Compound	Space group	System	Method	Remark	Surface energy per unit area [J/m²]
NaHClBr	#8	(010) surface, film thickness 8.8 Å	LDA	doubtful: it includes the strain energy of another functional's geometry	0.17